tetragonal Ti₂PdSi₂ (P4/mbm) by MACE-MPA-0 (machine-learned potential) → formation energy -0.8 eV per atom
τ-MnAl (P4/mmm) by DFT-PBEsol → density of states within about 0.4 eV of the Fermi level 0.595 states/eV per atom, spin polarisation near the Fermi level -40.14 %, largest spin moment on one atom 2.286 μB; vs lab value: MnAl (τ, P4/mmm): ordered moment = 1.94 μB (for Mn)
zinc-blende cadmium(II) selenide (F4̄3m) by DFT-PBEsol → lattice constant a 6.090 Å, density 5.627 g/cm³, mean distance to the nearest neighbour 2.637 Å, mean distance from Se to its 4 nearest neighbours 2.637 Å; vs lab value: a = 6.04 Å (zincblende), density = 5.67 g/cm³ (zincblende)
L12 VCo₃ by DFT-r2SCAN → density of states within about 0.4 eV of the Fermi level 0.792 states/eV per atom
hexagonal Na₃TeH (P6₃/mmc), As(Te), 1/6 substitution by M05-2X (remark: doubtful: the run may have ended in a false, metastable or unconverged electronic or spin state) → calculated widest gap near the Fermi level 2.619 eV, calculated gap between filled and empty levels 0.000 eV
hexagonal CaZnPH (P6₃mc), (112̄0) face, slab thickness = 7.9 Å by HISS → calculated smallest direct gap 2.666 eV
orthorhombic La₃SiC₂O₉F₃ (Amm2) by DFT-PBEsol → volume 13 Å³ per atom
hexagonal Sc₃Pt₂Cu₃ (P6̄2m) by DFT-PBEsol → density of states within about 0.4 eV of the Fermi level 0.693 states/eV per atom